Computed values

Crystal, Symmetry, System, Functional, Remark, Result
Hf2NbC3, I4/mmm, -, LDA, doubtful: it includes the strain energy of another functional's geometry, formation energy from the elements -0.9 eV/atom
tetragonal Cd₂OTe, I4̄2d, "(110) slab, 8.2 Å slab", HSE, -, calculated band-gap energy 1.4 eV
monoclinic Pt₂Te₃, C2/m, -, r²SCAN-L, -, electronic DOS in a window of about ±0.4 eV centered on the Fermi energy 0.346 states/eV per atom
orthorhombic BaSi₆, Cmcm, "In_Si (site 2 of 3), sublattice concentration 1/36", r²SCAN, -, substitution energy E_sub 0.1 eV
monoclinic Ti₂Nb₃Ru₅, C2/m, "(100) slab, 6.5 Å slab", HSEsol, -, electronic DOS in a window of about ±0.2 eV centered on the Fermi energy 0.626 states/eV per atom
tetragonal In₈Se, I4/mmm, -, r²SCAN+SOC, -, electronic DOS in a window of about ±0.2 eV centered on the Fermi energy 0.440 states/eV per atom
tetragonal Ba₂SrFeO₆, I4/m, -, PBEsol+DMFT, -, max. long-lived d moment (PM state) 2.661 Bohr magnetons; highest instantaneous on-site magnetic moment of the d electrons 2.958 Bohr magnetons
rhombohedral MnFe₃Ni, R3m, -, GGA-PBEsol, doubtful, cell volume per atom 10 Å³ per atom
monoclinic Zr₃NbBi, C2/m, "(001) slab, 11.0 Å slab", GGA-PBEsol, -, WF 4.2 eV
hexagonal MoN (molybdenum mononitride), P6₃/mmc, "neutral V_N, supercell size: 32 atoms, chemical potential limit: N-rich", PET-OMat-S (machine-learned potential), -, formation enthalpy 1.2 eV
monoclinic Mg₄CdHg₅Te₁₀, C2, -, PET-MAD-S 1.6 (machine-learned potential), -, "Voigt–Reuss–Hill shear modulus 10.68 GPa; E_VRH 29.29 GPa; highest Gamma-point phonon wavenumber of the calculated cell 272.5 cm^-1; energy of mixing ΔE_mix (reference states: Mg₂Cd₃Te₅ and Mg₂Hg₃Te₅, both in space group I4̄m2) 0.322 meV/atom; Poisson's ratio νH in the Hill approximation 0.371; polycrystalline longitudinal elastic wave velocity vl 2.960 km s⁻¹"
tetragonal Sc₂CrIr₅B₂, P4/mbm, "Ga_B, sublattice concentration 1/8", AM05, doubtful: it includes the strain energy of another functional's geometry, substitution energy E_sub 1.5 eV
triclinic V₂Mo₁₃, P1̄, "(110) slab, 8.3 Å slab", r²SCAN+SOC, doubtful: it includes the strain energy of another functional's geometry, surface energy σ 3.5 J/m2
tetragonal La₂Rh₂Au, P4/mbm, "(100) slab, 3.7 Å slab", N12, -, electronic DOS in a window of about ±0.2 eV centered on the Fermi energy 0.695 states/eV per atom
Ti6Ga2As, P-62m, -, WC, doubtful: it includes the strain energy of another functional's geometry, formation energy from the elements -0.6 eV/atom
tetragonal GdCo₉Si₂, I4₁/amd, "Mn_Co (12-fold site), sublattice concentration 1/18", GGA-PBEsol, -, lattice constant a 9.559 Å; lattice parameter c 6.204 Å; average distance from the dopant site to its 12 nearest neighbors 2.573 Å; change in cell volume per atom 0.765 %